DFT results

| Compound | Symmetry | Method | Formation energy [eV/atom] |
|---|---|---|---|
| Sr2H3Br | P-3m1, trigonal | r2SCAN+rVV10 | -1.16 |
| La2Ni4Ge3P | P4mm | DFT (r2SCAN) | -0.80 |
| Y2MnTiO6 | P21/c, monoclinic | r2SCAN+U | -3.41 |
| ZrTiBi | I4/mmm, tetragonal | DFT (r2SCAN) | -0.36 |
| K2CuIO6 | P-3m1, trigonal | DFT (r2SCAN) | -0.91 |
| Sm5Mg4N7S4 | P4/mmm | r2SCAN+rVV10 | -1.54 |
| K2Li14Zr3O14 | Immm, orthorhombic | DFT (r2SCAN) | -2.49 |
| TlRhSn2S6 | Cmcm, orthorhombic | r2SCAN+rVV10 | -0.60 |